Simulation summary

crystal; space group; system; theory; remark; result; experimental value
In₂Ga₂AlAs₅ (indium gallium aluminum arsenide); Cm; In_{Ga}⁰ center (site 2 of 2), 30-atom cell, μi = μi(pure element); PET-MAD-S 1.6 (machine-learned potential); -; energy of formation 0.07 eV; -
GaP; I-4m2; Zn substituting for Ga, under +1.5% of biaxial strain in the (001) plane, 6.25% Zn; DFT-PBEsol; -; "theoretical largest Eg near the Fermi energy 1.171 eV; theoretical energy of the lowest unoccupied state relative to the highest occupied state 0.000 eV"; GaP (phase not stated): band gap 2.26 eV (indirect, p-type)
rutile titanium dioxide (110); -; film 13.0 angstroms in thickness; DFT-r2SCAN; -; theoretical minimum direct band gap 2.484 eV; bulk TiO2 (rutile, P42/mnm): smallest direct gap 3.2 eV
FeSi-type cobalt monosilicide (001); -; film 8.8 angstroms in thickness; DFT (LDA); -; work function Φ 4.73 eV; CoSi (P213): work function 4.87 eV (polycrystal)
V₂HfTa₂C₅ (vanadium hafnium tantalum carbide); Immm; (010) face, film 4.4 angstroms in thickness; DFT-r2SCAN; doubtful: it includes the strain energy of another functional's geometry; γ_surf 1.61 J/m²; -
I1 Sb1 Te2; Pmma; -; DFT-PBEsol; doubtful; density of states N(E) averaged over approximately EF ± 0.4 eV 0.306 states/eV per atom; -
AgIn intermetallic; P3m1; (112̄0) face, film 9.8 angstroms in thickness; optB88-vdW; -; work function Φ 4.08 eV; -
C6 Ge3 Si2 Sn1; Cm; -; SCAN; doubtful: it includes the strain energy of another functional's geometry; mixing energy relative to SnSi₅C₆ and SnGe₅C₆ in the Cm structure 9.302 meV per atom; -
α-platinum dioxide; P3̄m1; -; PBE+D3(BJ); -; "a 3.146 Å; c-axis lattice parameter 4.148 Å"; a = 3.1, c = 4.14 Å
ScGa₂AlO₆ (scandium gallium aluminum oxide); Cm; -; DFT-HSE06; -; "theoretical largest Eg near the Fermi energy 5.208 eV; theoretical energy of the lowest unoccupied state relative to the highest occupied state 5.208 eV"; -
Pt2 S1 Se7 Sn2; P3m1; Seᵢ⁰ center, 36-atom cell, μi = μi(pure element); vdW-DF-cx; doubtful: it includes the strain energy of another functional's geometry; energy of formation 2.15 eV; -
calcite (calcium carbonate); -; -; PBE+U; -; static εr 8.5; static permittivity 8 (calcite)